DFT results

formula	symmetry	method	result
FeAm3O6	#36	r2SCAN+U	mean Bader charge (Fe) 1.67 e; mean Bader charge (Am) 2.08 e; mean Bader charge (O) -1.32 e
SrSO4	#14	DFT (r2SCAN)	elastic constant (C46) -6.2 GPa
Y3Mg3PtCuGa	#174	DFT (r2SCAN)	electrons per atom (filled shells, Ga 4s) 1.3; band centre from the Fermi level (filled shells, Ga 4s) -6.24 eV; electrons per atom (filled shells, Ga 4p) 2.9; band centre from the Fermi level (filled shells, Ga 4p) -1.65 eV
Rb2Li2CeSe4	#12	r2SCAN+SOC	valence spin splitting 0.00 meV; valence spin splitting coefficient α 0.00 eV Å; conduction spin splitting 0.00 meV; conduction spin splitting coefficient α 0.00 eV Å